Calculated properties

Formula & Symmetry & Theory & Shear modulus (Hill average) [GPa] & Young's modulus (Hill average) [GPa] & Elastic constant C11 [GPa] & Elastic constant C12 [GPa] & Elastic constant C13 [GPa] & Elastic constant C33 [GPa] \\
\hline
BaSi$_{2}$ & P6/mmm & PET-OMAD-S (machine-learned potential) & 16.48 & 44.52 & 63.69 & 55.72 & 30.58 & 86.65 \\
FePd2Ag & P4/mmm & EAM (force field) & 45.47 & 124.1 & 240.3 & 98.20 & 135.6 & 169.2 \\